| formula | space group | system | functional | vacuum work function [eV] |
|---|---|---|---|---|
| KV4O10 | Cmcm | (011) surface, ending in V over 2 O, O, 3 O, 2 V, KO, O, V, O, O, O, O, V, O, KO, 2 V, 3 O, O, 2 O, V, V, 2 O, O and 3 O | DFT-r2SCAN | 6.2 |